We ran DFT-r2SCAN on PrGdCu2O2S2 (P4mm, #99) and found that its effective hole mass parallel to the ab plane is 0.95 mₑ and its effective mass of holes in the c direction is 4.9 mₑ.

We ran r2SCAN+U on LiSrLa3FeO8 (Amm2, #38) and found that its effective mass of holes in the c direction is 3.1 mₑ, its hole effective mass along b is 5.6 mₑ and its hole effective mass along [100] is 11 mₑ.